Computed values

formula & space group & functional & atomic volume [Å³/atom] \\
\hline
KTlRuCl6 & C2 & r2SCAN+rVV10 & 29.6 \\
KLu(SeO₄)₂ & #148 & DFT (r2SCAN) & 15.4 \\